Computed values

1. hexagonal CsGdO$_{2}$ (P6$_{3}$/mmc): TM volume 19 Å³ per atom
2. orthorhombic SrMgSi (Pnma), uniaxial ε_[100] = +2%, ε$_{⊥}$ = 0: r²SCAN energy relative to the unstrained cell 3.121 meV/atom, uniaxial stress, positive in tension 2.000 GPa
3. C28H14Cl2N4 (P-1), +2.25% biaxial strain in the (001) plane: r2SCAN+D3(BJ) (remark: without LO-TO splitting) highest zone-center phonon frequency 3202 cm⁻¹
4. orthorhombic WCuAl (Imma): OFR2 density of states within about 0.2 eV of the Fermi level 0.308 states/eV per atom